AlIn₂P₃ [P6₃22, no. 182] was studied in HSE06, where its DOS near EF (about ±0.4 eV) equals 0.262 states/eV per atom and its highest Γ-point phonon frequency of the simulation cell equals 317.9 cm^-1.

YPdZnGe2 [I-4m2] was studied in r2SCAN, where its a equals 4.095 Å, its length of lattice vector c equals 10.71 Å, its volumetric mass density equals 7.504 g/cm^3 and its average distance from each atom to its closest neighbor equals 2.605 Å.